First-principles data

ordered InP0.25As0.75 [Amm2, #38]; DFT (PBEsol); cell volume per atom: 27.5 Å³/atom